Computed values

AM05 predicts that Fr2CaZnI6 (P-3m1) has a CBM effective mass of 0.49 m_e.

G0W0+BSE predicts that rock-salt magnesium selenide (under +1.8% shear between [110] and [001]) has a 589 nm refractive index with excitonic contributions included of 2.689. In the lab, unstrained MgSe (rock salt, Fm-3m) shows a refractive index of 2.44 (at 589 nm).

B1WC gives RbKO2 (C2/c) (+2.25% axial strain along [001] at fixed cross-section) a computed band-gap energy of 3.54 eV.

r2SCAN predicts that CsTaN2 (I-42d) (remark: without LO-TO splitting) has a top zone-centre optical mode of 1101 cm-1.

HISS predicts that In2Ga2AsSbP2 (Pm) has a computed band-gap energy of 1.06 eV.

r2SCAN+D3(BJ) predicts that Al4PAs3 (Pmm2) (remark: doubtful) has an orientationally averaged effective hole mass (harmonic average) of 0.324 m_e.

PBEsol gives MgIr2In (Fm-3m) a ΔE_f of -0.21 eV/atom.

PBEsol predicts that Co3Pt6NiPd2 (P-1) has a DOS within ~0.4 eV of E_F of 1.271 states/eV per atom, a DOS spin polarization near E_F of -53.67 %, an isotropic shear modulus μ (Hill approximation) of 107.4 GPa, a VRH Young's modulus of 281.9 GPa, a highest zone-center phonon frequency of the computed cell of 249.0 cm-1 and a max. atomic spin moment m_s of 2.007 Bohr magnetons.

r2SCAN gives Zn5STe4 (Imm2) a computed minimum direct band gap of 1.484 eV.

PBEsol+DMFT gives VRu (P4/nmm) a max. long-lived d moment (PM state) of 0.115 Bohr magnetons, a highest instantaneous on-site magnetic moment of the d electrons of 1.806 Bohr magnetons and a quasi-particle mass in units of the bare band mass of 1.199.

r2SCAN gives Ti2CuPdGa2 (P-6m2) a DOS within ~0.2 eV of E_F of 0.750 states/eV per atom, a direction-averaged ω_p of 4.649 eV, an in-plane Drude plasma frequency of 3.013 eV, a c-axis Drude plasma frequency of 6.832 eV, a ⟨ρλ⟩ (orientational average) of 9.313 10⁻¹⁶ Ω m² and a ρλ figure of merit for basal-plane transport of 20.44 10⁻¹⁶ Ω m².

HSE06 gives K3In2Br5 (I4/mmm) (under +1.12% shear between [110] and [001]) (remark: without LO-TO splitting) a top zone-centre optical mode of 133 cm-1.